compound  system  functional  remark  ΔE_diss(0 K) [eV]
the gas-phase dissociation HfCl(OH)3 → Hf(OH)3 + Cl  -  CCSD(T)//ωB97X-D3(BJ)  not checked against measurements  5.34
dissociation of GeHBr3 into GeBr3 and H in the gas phase  -  CCSD(T)//ωB97X-D3(BJ)  not checked against measurements  3.23
gas-phase dissociation InMe(NMe3) → In(NMe3) + CH3  -  CCSD(T)//ωB97X-D3(BJ)  not checked against measurements  2.31
dissociation of CoBr(CO)2 into Co(CO)2 and Br in the gas phase  -  r²SCAN-D4//ωB97X-D3(BJ)  not checked against measurements; the double hybrid and the other functionals disagree  3.37
the gas-phase dissociation Pd(OAc)2 → Pd(OAc) + OAc  -  PBE0-D3(BJ)//ωB97X-D3(BJ)  not checked against measurements  3.33
the gas-phase dissociation AlMe2(nPr) → AlMe(nPr) + CH3  -  ωB97M-V//ωB97X-D3(BJ)  not checked against measurements  3.65
dissociation of SnH3(SH) into SnH2(SH) and H in the gas phase  -  PBE0-D3(BJ)//ωB97X-D3(BJ)  not checked against measurements  2.97
gas-phase dissociation AlMe(NEtMe) → Al(NEtMe) + CH3  -  r²SCAN-D4//ωB97X-D3(BJ)  not checked against measurements  1.76
the gas-phase dissociation Mg(OH)(OMe) → Mg(OH) + OCH3  -  r²SCAN-D4//ωB97X-D3(BJ)  not checked against measurements  3.77
gas-phase dissociation TaCl5(py) → TaCl5 + pyridine  py: pyridine  B2GP-PLYP-D3(BJ)//ωB97X-D3(BJ)  not checked against measurements  1.41
dissociation of SiH(NH2)2 into Si(NH2)2 and H in the gas phase  -  B2GP-PLYP-D3(BJ)//ωB97X-D3(BJ)  not checked against measurements  1.69
the gas-phase dissociation ZrOI2 → ZrI2 + O  -  ωB97M-V//ωB97X-D3(BJ)  not checked against measurements  7.57